Computed values

Q: What does PET-MAD-S 1.6 (machine-learned potential) give for ordered Sn₀.₂₅Ge₀.₇₅Se₂ in P-4?
A: The lowest Γ-point phonon frequency excluding acoustic modes (imaginary reported as negative) is 41.84 cm-1, the lattice thermal conductivity at room temperature, averaged over x, y and z is 2.406 W m⁻¹ K⁻¹, the phonon thermal conductivity perpendicular to the c-axis at room temperature is 2.191 W m⁻¹ K⁻¹, the c-axis phonon thermal conductivity κph at room temperature is 2.835 W m⁻¹ K⁻¹ and the average κL at room temperature (isotopically pure) is 2.456 W m⁻¹ K⁻¹.

Task: estimate the HISS+SOC result for Au3AgCu2 in P4/mmm (on the lattice of Pd3AgCu2).
Answer: computed energy gap 0.0 eV

Q: What does DFT (r2SCAN) give for Y₆C₃Se₂S in C2/m (under an applied pressure of 1.5 GPa)?
A: The unit cell dimension a is 6.474 angstrom, the length of lattice vector b is 11.21 angstrom, the unit cell dimension c is 6.815 angstrom, the volumetric mass density is 5.374 g/cm^3, the mean nearest-neighbor separation is 2.609 angstrom and the minimum first-shell distance around S is 2.847 angstrom.

Q: What does DFT (PBEsol) give for Sc₄Ga₃N₇ in R3m (lattice fixed to that of Sc₄In₃N₇)?
A: The lowest Γ-point phonon frequency excluding acoustic modes (imaginary reported as negative) is -220.5 cm-1.

Q: What does DFT (PBEsol) give for CdSnS₂ in C2/m (-2.4% (001) biaxial strain)?
A: The computed energy gap is 0.0 eV.

Task: estimate the BEEF-vdW result for BaCa3MgTe5 in Cm (remark: doubtful).
Answer: electron band mass 0.42 m₀

Q: What does MACE-MPA-0 (machine-learned potential) give for InGa₂N₂As in Imm2 (+0.75% (001) biaxial strain) (remark: doubtful: it relaxed to a cell whose proportions differ from the given one's by over 8%)?
A: The atomic volume is 16 Å3/atom.

Q: What does DFT (PBEsol) give for TiTa₂NbC₂ in Pm (remark: without LO-TO splitting)?
A: The highest phonon wavenumber at q = 0 (without LO–TO splitting) is 684 cm-1.

Q: What does WC give for La₂Mn₂O₃S₂ in I4/mmm (remark: not the ground state; doubtful: it includes the strain energy of another functional's geometry)?
A: The ΔEf is -2.3 eV atom⁻¹.

Task: estimate the DFT (LDA) result for FeTeSe in Pmn2₁ (remark: doubtful: it includes the strain energy of another functional's geometry).
Answer: ΔEf -0.4 eV atom⁻¹

Q: What does HISS give for Ge2N2O in Cmc21 (-2% uniaxial strain along [010])?
A: The computed energy gap is 5.4 eV.

Q: What does DFT (r2SCAN) give for RuPdP in P4/nmm?
A: The ΔEf is -0.5 eV atom⁻¹.

Task: estimate the hybrid DFT (HSE06) result for SrPdPt₂O₆ in Cmmm (remark: without LO-TO splitting).
Answer: highest phonon wavenumber at q = 0 (without LO–TO splitting) 721 cm-1

Q: What does r2SCAN+rVV10 give for V₆AlGe in Amm2?
A: The density of states N(E) averaged over approximately EF ± 0.2 eV is 0.697 states/eV per atom.

Task: estimate the r2SCAN+D3(BJ) result for CuBC₄N₄ in P-43m (+2.4% (111) biaxial strain).
Answer: atomic volume 16 Å3/atom

Task: estimate the DFT (LDA) result for Ta5W4 in P-3m1.
Answer: atomic volume 16 Å3/atom

Task: estimate the DFT (r2SCAN) result for Na₂SrSe₂ in P-3m1.
Answer: atomic volume 28 Å3/atom

Q: What does DFT (r2SCAN) give for Heusler CeAu₂In?
A: The net magnetic moment μ is 0.3 Bohr magnetons per atom.

Task: estimate the r2SCAN+D3(BJ) result for ordered InSe₀.₅S₀.₅ in R3m.
Answer: ΔEf -0.7 eV atom⁻¹

Q: What does hybrid DFT (HSE06) give for TiCoSi in P6₃mc?
A: The C33 is 262.7 GPa, the C44 is 88.23 GPa, the Hill-averaged Poisson ratio is 0.289, the longitudinal sound speed in the polycrystalline material is 7.423 km/s, the transverse elastic wave velocity in the polycrystal is 4.043 km/s and the Debye temperature derived from elastic moduli is 572.8 K.

Task: estimate the DFT (r2SCAN) result for Ag2PbTe3 in Imm2.
Answer: lowest Γ-point phonon frequency excluding acoustic modes (imaginary reported as negative) 21.97 cm-1

Q: What does hybrid DFT (HSE06) give for AuAlS₂ in P4₂/m?
A: The computed energy gap is 4.2 eV.

Q: What does DFT (PBEsol) give for SnCd₅S₂Te₄ in Cm (lattice fixed to that of SnGe₅S₂Te₄) (remark: without LO-TO splitting)?
A: The highest phonon wavenumber at q = 0 (without LO–TO splitting) is 194 cm-1.

Q: What does DFT (PBEsol) give for BaSr2In3Sn3H3 in R3?
A: The atomic volume is 24 Å3/atom.